Computed values

We ran optB86b-vdW on r²SCAN geometries on vacancy-assisted Os migration in copper dialuminide (I4/mcm) (on Al's site, paired with a vacancy of Al) (remark: not checked against measurements) and found that its solute–vacancy binding energy (positive = attractive) is 0.24 eV.

When the reactant complex of the gas-phase reaction CoCp(CO)2 + Si(OH)(OSiH3)3 → Co(OH)(CO)2 + Si(OSiH3)3(cyclo[CHCHCHCHCH]) (singlet; second reactant: a molecular model of a lone silanol; surface modeled: silica) is calculated with ωB97M-V//ωB97X-D3(BJ) (remark: not checked against measurements), the enthalpy change from the free reactants at 298 K is -33.4 kJ mol⁻¹.

We ran PBEsol ΔSCF on r²SCAN+rVV10 geometries on a C atom (bonded to O and Co) of intact adsorbed Co(CO)3(NO) on clean Cu(111) (coverage 1.14 per nm²) (remark: its lab check passed, but had no case like this) and found that its BE(C 1s) relative to the Fermi edge with single-line experimental calibration is 286.31 eV.

We ran DFT (r2SCAN) on vacancy-assisted Cu migration in IrAl (Pm-3m) (on Ir's site, paired with a vacancy of Ir) (remark: not checked against measurements; the ideal crystal is unstable in this method; may not be converged with the cell's size) and found that its solute–vacancy binding energy (positive = attractive) is -0.20 eV.

When the gas-phase dissociative electron attachment e⁻ + W(CO)4(PMe3) → W(CO)3(PMe3)⁻ + CO is calculated with r²SCAN-D4//ωB97X-D3(BJ) (remark: not checked against measurements), the 0 K thermochemical threshold energy is 0.73 eV.

When N substituting for O, with F added, near the a-HfO2/a-In2O3 interface (0.6 Å into the amorphous In2O3 from interface 1) is calculated with hybrid DFT (HSE06) (remark: one site in one model), the net spin moment of the cell at charge +2 is 2 Bohr magnetons and the largest atomic Hirshfeld spin population, on N, charge state +2 is 1.01 Bohr magnetons.

When a B interstitial defect in cobalt monosilicide (P2_13) (most stable site, B next to 3 Si and 4 Co, B taken from B2H6 with release of H2) is calculated with r²SCAN+rVV10 on rescaled r²SCAN geometries (remark: not checked against measurements), the heat of solution without zero-point correction is 3.01 eV and the zero-point-corrected dissolution energy (zero-point term from r²SCAN) is 2.70 eV.

We ran DFT (r2SCAN) on a Zn atom (bonded to 4 O; to 3 O without the defect; 3.27 Å from the defect) at interstitial H (charge -1; as a hydroxyl; nearest metals Zn at 2.2 Å, In at 2.4 Å, In at 2.6 Å, Zn at 2.7 Å and Zn at 2.8 Å) in amorphous In-Ga-Zn-O (In:Ga:Zn = 2:1:3) (remark: such values missed their lab check; a learned potential made the glass; it may ionize in a larger cell; metals trap two of the electrons, and in HSE06 such forms are almost never as stable as charge +1) and found that its ⁶⁷Zn quadrupole coupling C_Q (eQV_zz/h) is 29.9 MHz and its electric-field-gradient (EFG) asymmetry η is 0.42.

We ran DFT (r2SCAN) on a complex of a C antisite on the Si site and a C antisite on the Si site in 4H-silicon carbide (P6_3mc) (4H polytype, charge +1, C1 symmetry, atom: the defect's C with the longer distance to its nearest C, with 4 C as neighbours) and found that its highest single-atom vibrational wavenumber with all other atoms frozen is 779 1/cm, its ν̃_E (intermediate-stiffness axis, all other atoms fixed) is 694 1/cm and its Einstein wavenumber along the softest principal axis (all other atoms fixed) is 635 1/cm.

When the reaction AlCpI2* → AlCpI* + I* on Al-terminated D023-ZrAl3(110) is calculated with rev-vdW-DF2 (remark: this method missed its lab check), the activation energy from the adsorbed reactant is 0.07 eV and the E_TS − E(gas-phase reactant) is -2.41 eV.

We ran r²SCAN+rVV10 on one NH3 molecule in a-SiOₓ (x = 1.5, Si44O66 model) (at one cell's bottleneck, in a ring of 9 Si and 6 O atoms, centred 1.85 Å from the nearest atom of the undisturbed glass, closest contact H to O 1.90 Å, at the transition state) (remark: the glass is a bond-switching model; for the intact gas, which may also react with the glass) and found that its harmonic wavenumber ν̃ of the 7th highest guest mode in a rigid glass matrix is 470 1/cm, its harmonic wavenumber ν̃ of the 8th highest guest mode in a rigid glass matrix is 450 1/cm, its harmonic wavenumber ν̃ of the 9th highest guest mode in a rigid glass matrix is 320 1/cm, its harmonic wavenumber ν̃ of the 10th highest guest mode in a rigid glass matrix is 240 1/cm and its harmonic wavenumber ν̃ of the 11th highest guest mode in a rigid glass matrix is 160 1/cm.

We ran rev-vdW-DF2 on solid Er(C11H24N3)(C5H5)2 (C11H24N3 has SMILES CC(C)[N-]C(=NC(C)(C)C)NC(C)C) (molecular crystal, space group Pbca, 8 formula units per primitive cell) and found that its volumetric mass density is 1.574 g cm⁻³, its smallest lattice constant is 10.858 Å, its second largest of the lattice parameters a, b and c is 14.860 Å and its maximum cell length is 25.928 Å.

When the reaction SiHMe3 → SiMe3* + H* (dissociative adsorption) on clean Al(111) (1.10 nm² cell) is calculated with transition-state theory on r²SCAN+rVV10 (remark: this method missed its lab check on barriers), the lg(r/s⁻¹) per free surface site, gas → TS, 1 Torr, 100 °C is -3.6, the lg(r/s⁻¹) per free surface site, gas → TS, 1 Torr, 200 °C is -2.6, the lg(r/s⁻¹) per free surface site, gas → TS, 1 Torr, 300 °C is -1.8, the lg(r/s⁻¹) per free surface site, gas → TS, 1 Torr, 400 °C is -1.3, the base-10 logarithm of the rate constant (s⁻¹) at 100 °C, with the adsorbed state as the initial state is 2.7 and the base-10 logarithm of the rate constant (s⁻¹) at 200 °C, with the adsorbed state as the initial state is 4.7.

When fluorinated monoclinic HfO2 (001) slab, 7.6 bridging F per nm², 3.8 O per nm² replaced by 2 F each (1.05 nm² cell) is calculated with RPBE//r²SCAN+rVV10 (remark: the starting surface has a lower form), the change in the vacuum level from the unmodified surface, with potentials aligned deep in the slab is 1.25 eV.

When the wet-etch step in which F⁻ breaks the Si-N bond of Si(NH2)2-NH in ring Si(NH2)2NH(SiH2NH)3, a cluster representing silicon nitride, in water (3 further explicit waters, etchant at 1 mol/L, associative path) is calculated with ωB97M-V/C-PCM//B3LYP-D4 (remark: this method missed its lab check; the change with temperature is unreliable; ωB97M-V's Si-N barriers are far below those from measured etch rates), the log10 of the Eyring rate constant per bond (s⁻¹) at 80 °C and 1 M etchant is -1.8.

When the surface reaction SiH4_ad → SiH3_ad + H_ad on Si-terminated WSi2(112) (tetragonal phase) in the presence of 8.0 coadsorbed Cl per nm² (1.24 nm² cell) is calculated with harmonic transition-state theory on RPBE//rev-vdW-DF2 (remark: the surface itself rearranges; the layer rearranges into a lower form than its reference; the layer has a lower arrangement that the search missed; counts from the reactant's rearranged layer; may include a further rebuilding of the surface; the reactant is unbound in this method, so this means little), the lg(k_fwd/s⁻¹) at 200 °C is -11.6, the lg(k_fwd/s⁻¹) at 300 °C is -7.6 and the lg(k_fwd/s⁻¹) at 400 °C is -4.8.